Calculated properties

| formula | space group | system | theory | remark | surface energy [J/m²] |
|---|---|---|---|---|---|
| (010) γ-O7Si2Y2 surface | - | 16.2 Å thin film | revTPSS | doubtful: it includes the strain energy of another functional's geometry | 1.05 |
| fergusonite YNbO4 | C2/c | (010) surface, 10.9 Å film | PBEsol | - | 1.30 |
| (11-20) trigonal BaCd2P2 surface | P-3m1, #164 | 4.5 Å thin film | PBE | - | 0.53 |
| InGaAl2Sb4 | Cm | (010) surface, 11.0 Å film | PBEsol | - | 0.55 |
| TaGe2 | Fddd | (001) surface, 6.7 Å film | PBE | doubtful: it includes the strain energy of another functional's geometry | 1.62 |
| (100) alpha-O3W surface | P4/ncc, #130 | 13.1 Å thin film | r2SCAN | - | 0.95 |
| (10-11) rhombohedral Au2Ni3 surface | R-3m, #166 | 4.7 Å thin film | PBEsol | - | 1.54 |
| (110) zinc-blende AlN surface | - | 4.6 Å thin film | PBEsol | - | 2.51 |